[scalar-relativistic r2SCAN] isolated system of one neutral scandium atom and one neutral mercury atom, most stable electronic state found: highest occupied orbital energy (0.3 Å apart) = -4.16 eV, highest occupied orbital energy (0.35 Å apart) = -4.73 eV, highest occupied orbital energy (0.4 Å apart) = -2.78 eV, highest occupied orbital energy (0.45 Å apart) = -2.27 eV, highest occupied orbital energy (0.5 Å apart) = -3.13 eV, highest occupied orbital energy (0.6 Å apart) = -3.79 eV